First-principles data

DFT (LDA) gives CuZn2AlS4 (I-42m) an electron band mass of 0.19 m₀.
HISS gives Sc4CN (P2/m, #10) a near-Fermi-level density of states (DOS, window half-width ≈ 0.2 eV) of 0.478 states/eV per atom.
DFT (LDA) predicts that cobalt carbodiimide (CoCN2) (P63/mmc, #194) has a near-Fermi-level density of states (DOS, window half-width ≈ 0.4 eV) of 0.494 states/eV per atom.
DFT-PBEsol predicts that rock-salt NaCl (Fm-3m) (+2.4% biaxial strain in the (110) plane, other dimensions held) has an elastic strain energy of 4.502 meV/atom and a mean in-plane stress σ∥ (positive = tensile) of 1.296 GPa.